{"compound": "Ba-Sc-Bi compound BaScBi2", "space_group": "C2/m", "method": "r2SCAN+rVV10", "average Bader volume of Ba [Å^3]": 29.6, "average Bader volume of Sc [Å^3]": 14.4, "average Bader volume of Bi [Å^3]": 49.4}
{"compound": "LaPtO3 (lanthanum platinum oxide)", "space_group": "Pbcm", "method": "r2SCAN meta-GGA", "average Bader volume of La [Å^3]": 17.9, "average Bader volume of Pt [Å^3]": 19.3, "average Bader volume of O [Å^3]": 12.6}
{"compound": "La2Sn", "space_group": "Pnma", "method": "r2SCAN meta-GGA", "average Bader volume of La [Å^3]": 28.5, "average Bader volume of Sn [Å^3]": 40.8}
{"compound": "Ba2La4Sb3N2", "space_group": "I4/mmm", "method": "r2SCAN+rVV10", "average Bader volume of Ba [Å^3]": 30.5, "average Bader volume of La [Å^3]": 23.2, "average Bader volume of Sb [Å^3]": 49.8, "average Bader volume of N [Å^3]": 18.9}
{"compound": "Y2TiPt4Ge3", "space_group": "P-4m2", "method": "r2SCAN meta-GGA", "average Bader volume of Y [Å^3]": 15.3, "average Bader volume of Ti [Å^3]": 10.4, "average Bader volume of Pt [Å^3]": 23.6, "average Bader volume of Ge [Å^3]": 16.1}
{"compound": "Cu-Au-Zn compound CuAu5Zn6", "space_group": "Immm", "method": "r2SCAN meta-GGA", "average Bader volume of Cu [Å^3]": 13.3, "average Bader volume of Au [Å^3]": 19.9, "average Bader volume of Zn [Å^3]": 11.5}
{"compound": "La-Rh-Al compound LaRhAl3", "space_group": "I4mm", "method": "r2SCAN meta-GGA", "average Bader volume of La [Å^3]": 22.4, "average Bader volume of Rh [Å^3]": 32.9, "average Bader volume of Al [Å^3]": 15.2}
{"compound": "La2PdAl10", "space_group": "I4/mmm", "method": "r2SCAN meta-GGA", "average Bader volume of La [Å^3]": 23.7, "average Bader volume of Pd [Å^3]": 33.6, "average Bader volume of Al [Å^3]": 17.5}
{"compound": "Rb5Np2O8(O2)2", "space_group": "C2/m", "method": "r2SCAN meta-GGA", "average Bader volume of Rb [Å^3]": 27.0, "average Bader volume of Np [Å^3]": 12.6, "average Bader volume of O [Å^3]": 16.3}
{"compound": "C9H12N2O3", "space_group": "P-1", "method": "r2SCAN+rVV10", "average Bader volume of C [Å^3]": 8.6, "average Bader volume of H [Å^3]": 5.6, "average Bader volume of O [Å^3]": 16.9, "average Bader volume of N [Å^3]": 12.2}
{"compound": "Cs2Se5 (cesium selenide)", "space_group": "P212121", "method": "r2SCAN+rVV10", "average Bader volume of Cs [Å^3]": 36.7, "average Bader volume of Se [Å^3]": 33.9}
{"compound": "Hg3TeSe2", "space_group": "Cc", "method": "r2SCAN+rVV10", "average Bader volume of Hg [Å^3]": 28.2, "average Bader volume of Te [Å^3]": 38.4, "average Bader volume of Se [Å^3]": 31.0}
{"compound": "La3Ga4Si6", "space_group": "P-3m1", "method": "r2SCAN meta-GGA", "average Bader volume of La [Å^3]": 23.0, "average Bader volume of Ga [Å^3]": 18.3, "average Bader volume of Si [Å^3]": 23.4}
{"compound": "Mg-Ga compound Mg5Ga3", "space_group": "Cmmm", "method": "r2SCAN meta-GGA", "average Bader volume of Mg [Å^3]": 7.7, "average Bader volume of Ga [Å^3]": 38.9}
{"compound": "Rb-Na-Hg compound RbNa6Hg4", "space_group": "P-6m2", "method": "r2SCAN meta-GGA", "average Bader volume of Rb [Å^3]": 37.0, "average Bader volume of Na [Å^3]": 12.5, "average Bader volume of Hg [Å^3]": 57.6}
{"compound": "Hf-Zr-Cu compound Hf2ZrCu9", "space_group": "R-3m", "method": "r2SCAN meta-GGA", "average Bader volume of Hf [Å^3]": 14.9, "average Bader volume of Zr [Å^3]": 15.2, "average Bader volume of Cu [Å^3]": 13.7}